Calculated properties

| formula | symmetry | system | functional | remark | electron band mass [mₑ] |
|---|---|---|---|---|---|
| BaPbHf₂O₆ | P4/mmm | - | revPBE | - | 0.68 |
| ordered GeSb₂Se₁.₅Te₂.₅ | Cm | - | rev-vdW-DF2 | doubtful | 0.14 |
| alpha-germanium monoselenide | - | - | r2SCAN+rVV10 | - | 0.29 |
| Mg₂CdZn₃O₆ | C2 | - | r2SCAN+D3(BJ)-ATM | - | 0.25 |
| BiSbTe3 | P2/m | sheet, 1 layer | PBE+D3(BJ) | - | 0.10 |
| In3Al2GaN6 | C2/m | - | LDA | doubtful | 0.29 |
| 6R-lead(II) iodide | R3̄m | nanosheet, 2 ML | revPBE+D3(BJ) | - | 0.27 |
| AlIn₅P₂As₃Sb | P1 | - | r2SCAN | - | 0.06 |
| ordered AlTe₀.₅Se₀.₅ | R3m | nanosheet, 2 ML | r2SCAN+rVV10 | doubtful | 0.46 |
| gallium(II) telluride | R3m | nanosheet, 3 ML | PBE+D3(BJ) | - | 0.26 |
| chloromagnesite (magnesium dichloride) | - | nanosheet, 3 ML | WC | - | 0.36 |
| ordered KMg₀.₅Zn₀.₅F₃ | Fm3̄m | - | PBEsol | - | 0.52 |
| ordered Mg₀.₅Zn₀.₅F₂ | I4₁md | - | GLLB-SC | - | 0.59 |
| ZrNBr | Pmmn | sheet, 3 layers | LDA | - | 0.29 |
| Ge₂Hf₃SiN₈ | Pm | - | PBE | - | 0.42 |
| SrHfTaNbO₈ | Cm | - | PBE | - | 1.40 |